First-principles data

SiF2N(CH3)2* → SiFN(CH3)2* + F* on the Si-terminated NbSi2(10-12) surface by harmonic transition-state theory on optB88-vdW//rev-vdW-DF2 (remark: the same calculation in rev-vdW-DF2 missed its lab check on barriers) → 200 °C forward rate constant, log10(k/s⁻¹) 0.8, 300 °C forward rate constant, log10(k/s⁻¹) 2.9, 400 °C forward rate constant, log10(k/s⁻¹) 4.3, log10 of the reverse rate constant in s⁻¹ at 300 °C, per site at unit coverages 7.6